DFT results

compound & case & functional & remark & minimum segregation energy over all sites, relative to a substitutional site in bulk NiAl (negative if bound) [eV] \\
\hline
Ni_Al substitutional defect at the Σ7 (321)[-111] symmetric tilt GB in NiAl (CsCl type) & one antisite atom per 0.92 nm² & DFT-PBEsol & not checked against measurements & -0.50 \\